Computed values

Formula  Case  Method  Remark  Result
rutile TiO2 supercell (8 formula units) containing 2 interstitial H plus 2 In substituting for Ti  most favorable arrangement found, cell and ions relaxed, space group Pm, axes referred to ideal rutile, a ≤ b  PBEsol on r²SCAN+rVV10 geometries  not checked against measurements  average a-axis dynamical effective charge of titanium 5.74 e; average Ti Born charge Z* parallel to b 6.07 e; average Born effective charge of Ti along the c axis 6.51 e; average a-axis dynamical effective charge of indium 3.62 e; average In Born charge Z* parallel to b 3.87 e; average Born effective charge of In along the c axis 3.85 e
rutile TiO2 supercell (16 formula units) containing 1 interstitial H plus 1 Gd substituting for Ti  lowest-energy config. found, stress = 0, SG P1, ideal rutile axes, a ≤ b  PBEsol on r²SCAN+rVV10 geometries  not checked against measurements; the rutile cell can't hold a distortion that may lower it  average a-axis dynamical effective charge of titanium 5.95 e; average Ti Born charge Z* parallel to b 5.98 e; average Born effective charge of Ti along the c axis 7.23 e; average a-axis dynamical effective charge of gadolinium 4.44 e; average Gd Born charge Z* parallel to b 4.44 e; average Born effective charge of Gd along the c axis 4.89 e